DFT results

Task: estimate the r2SCANh result for ZnGeAsP [I2₁2₁2₁].
Answer: ε_s 12.4

Task: estimate the r2SCANh result for erbium aluminum garnet (Al₅Er₃O₁₂).
Answer: ε_s 11.0

Task: estimate the HSE06 hybrid DFT result for double perovskite Ba2YSbO6 [Fm-3m].
Answer: ε_s 23.6
Experimentally, Ba2YSbO6 (Fm-3m) has a static permittivity of 25 (cubic).

Task: estimate the r2SCAN0 result for K3Sc(BO3)2 [Pnnm].
Answer: ε_s 8.8